We ran r²SCAN on Cl(Se) in rhombohedral Y8SiSe3S4 in R-3m (sublattice concentration 1/6) and found that its substitutional energy is 1.03 eV. When V substituting for U in Cs2UO4 in I4/mmm (1 in 5) is calculated with GGA-PBEsol, the substitutional energy is 5.17 eV. We ran r²SCAN on In(Si) (4-fold site) in cubic Co3Si7 in Im-3m (sublattice concentration 1/28) (remark: doubtful) and found that its substitutional energy is 0.77 eV. We ran r²SCAN on Au(Ag) in hexagonal Ag3Sr7 in P6_3mc (sublattice concentration 1/12) and found that its substitutional energy is -1.20 eV. We ran HSE06 on Al(V) in kagome-staircase nickel orthovanadate (sublattice concentration 1/4) (remark: doubtful: it includes the strain energy of another functional's geometry) and found that its substitutional energy is 3.60 eV. When S(Te) (next to 3 Ca, 1 La and 2 Y) in rhombohedral Y3LaCa4Te8 in R-3m (sublattice concentration 1/16) is calculated with BEEF-vdW (remark: doubtful: it includes the strain energy of another functional's geometry), the substitutional energy is -1.00 eV. We ran r²SCAN+SOC on Hf(Sc) (site 3 of 3) in tetragonal SnPt4Sc5 in P4/mmm (sublattice concentration 1/20) (remark: doubtful: it includes the strain energy of another functional's geometry) and found that its substitutional energy is 0.79 eV. We ran r²SCAN on C(N) in monoclinic In5N2As3 in Cm (sublattice concentration 1/6) and found that its substitutional energy is 1.92 eV. When Re(Pb) in orthorhombic PbO2 (lead(IV) oxide) in Pnma (sublattice concentration 1/8) is calculated with WC (remark: doubtful: it includes the strain energy of another functional's geometry), the substitutional energy is -4.62 eV. When W(Al) in AlTi2C MAX phase (sublattice concentration 1/8) is calculated with optB88-vdW (remark: doubtful: it includes the strain energy of another functional's geometry), the substitutional energy is 2.43 eV. We ran PET-OMat-S (machine-learned potential) on Bi substituting for Au in Mn2AuS4 in Fd-3m (1 in 4) and found that its substitutional energy is 1.12 eV. When Ga(In) (site 2 of 2) in monoclinic Al3In2BAs6 in Cm (sublattice concentration 1/6) is calculated with GGA-PBEsol, the substitutional energy is -0.42 eV. We ran r²SCAN on Ge substituting for Sb in Nb2CSb in R-3m (1 in 13) (remark: doubtful) and found that its substitutional energy is 0.11 eV. When Cu(Ir) in cubic Ir2Ba in P4_332 (sublattice concentration 1/16) is calculated with HSE06, the substitutional energy is 1.23 eV. When Cd(Bi) in tetragonal BiPd6Zr in P4/mmm (sublattice concentration 1/4) is calculated with PET-OMat-S (machine-learned potential), the substitutional energy is -0.89 eV. When Sb(W) (site 4 of 4) in trigonal ordered WS0.5Se1.5 in P3m1 (sublattice concentration 1/12) is calculated with GGA-PBEsol (remark: doubtful: it includes the strain energy of another functional's geometry), the substitutional energy is 4.55 eV. We ran optB88-vdW on Fe(Co) in orthorhombic Sn4CoSc in Fmmm (sublattice concentration 1/4) (remark: doubtful: it includes the strain energy of another functional's geometry) and found that its substitutional energy is 0.22 eV. When Se(S) in monoclinic BaS2 (barium disulfide) in C2/c (sublattice concentration 1/16) is calculated with GGA-PBEsol, the substitutional energy is 0.21 eV. We ran PET-OMat-S+D3(BJ) (machine-learned potential) on Ge substituting for N (6-fold site) in ZnHfN2 in P3m1 (1 in 18) and found that its substitutional energy is 4.50 eV. We ran MACE-MPA-0 (machine-learned potential) on Be substituting for Sb (5-fold site) in stibnite Sb2S3 in Pnma (1 in 16) (remark: doubtful: it includes the strain energy of another functional's geometry) and found that its substitutional energy is -0.38 eV. When N(O) (next to 3 Mg and 1 Zn) in orthorhombic ordered Mg0.5Zn0.5O in Pmc2_1 (sublattice concentration 1/16) is calculated with SevenNet-0 (machine-learned potential), the substitutional energy is 5.15 eV. We ran r²SCAN on Sn(In) in monoclinic InTlK2O4 in P2/m (sublattice concentration 1/4) and found that its substitutional energy is 0.36 eV. When N(O) (next to 2 Hf and 1 Nb) in tetragonal NbHfO4 in P-42_1m (sublattice concentration 1/16) is calculated with HSE06 (remark: doubtful: the cell isn't fully relaxed), the substitutional energy is 2.28 eV. We ran LDA on Si(Sb) (site 1 of 3) in monoclinic Ga7P4Sb3 in Cm (sublattice concentration 1/9) (remark: doubtful: it includes the strain energy of another functional's geometry) and found that its substitutional energy is 0.19 eV.